DFT results

near-interface oxygen vacancy in the Al2O3/Ga-terminated GaAs(001) stack, 5.9 Å into the amorphous Al2O3 from interface 2, the lower cation-terminated (001) face of GaAs against Al2O3, at a site bonded to 3 Al by DFT-r2SCAN (remark: one site in one model; one charge is only metastable; the glass itself may hold the carrier; includes a wider rearrangement of the stack; a lower structure may be missing; the same calculation in HSE06 missed its lab check) -> E_t − E_v (+2/0), GaAs 1.35 eV